First-principles data

Within vdW-DF-cx, V3Cu2 [Fmmm] is found to have a N(E) within ~0.4 eV of EF of 0.772 states/eV per atom.
Within HSE06 hybrid DFT, Fe substituting for Ni in L12 MnNi3 [Pm-3m] (1 in 24) is found to have a N(E) within ~0.4 eV of EF of 0.309 states/eV per atom, a spin polarization ratio near the Fermi energy of -34.08 %, a net spin magnetization integrated over the cell of 50.01 μB and a highest spin magnetic moment among all atomic sites of 3.956 μB.
Substitutional arsenic on the tin site (As_Sn) in kesterite copper zinc tin selenide [I-4] (sublattice concentration 1/5) was studied in r2SCAN meta-GGA, where its unit cell dimension a equals 5.692 Å, its c lattice constant equals 11.36 Å, its average of the 4 shortest interatomic distances from the doping site equals 2.544 Å and its per-atom volume change ΔV/V0 equals -0.432 %.
Ca3MgC6 [Pm] was studied in PET-MAD-S 1.6 (machine-learned potential), where its compression modulus equals 75 GPa.